DFT results

Compound & Symmetry & Case & Method & Remark & Result \\
\hline
WS$_{2}$ & - & 2D sheet, -1.5% biaxial strain in its plane & LDA (VWN) & - & calculated band gap 1.93 eV \\
monoclinic Nb$_{3}$Ti$_{2}$N$_{5}$ & C2/m, No. 12 & - & r²SCAN & - & E$_{f}$ -1.50 eV per atom \\
rhombohedral FeAgO$_{2}$ & R$\bar{3}$m, No. 166 & - & LAK & - & DOS within ~0.2 eV of E$_{F}$ 0.784 states/eV per atom; average electron speed at the Fermi level 1.929 10⁵ m/s; spin polarisation in the vicinity of the Fermi level 1.93 %; largest local spin magnetic moment μ$_{spin}$ 2.280 μB \\
tetragonal HfTeF$_{2}$ & P4/mmm, No. 123 & -1% biaxial strain in the (001) plane & PET-MAD-S 1.6 (machine-learned potential) & without LO-TO splitting & highest-frequency Γ mode without LO–TO splitting 437 cm-1 \\